Computed values

At the DFT-HSE06 level, intermetallic MnRu₅Co₆ [Cmmm, orthorhombic] (remark: doubtful: it includes the strain energy of another functional's geometry) shows a heat of formation of 0.3 eV/atom. According to DFT-PBEsol, Ta2Mn3Al [Cmmm] (+2.4% biaxial strain in the (001) plane) has a near-Fermi-level density of states (DOS, window half-width ≈ 0.2 eV) of 0.747 states/eV per atom, a spin polarization P close to the Fermi level of -75.49 %, a maximum site-projected spin moment of 0.850 μ_B, a strain energy of 18.93 meV/atom and an average in-plane stress (tensile positive) of 9.311 GPa.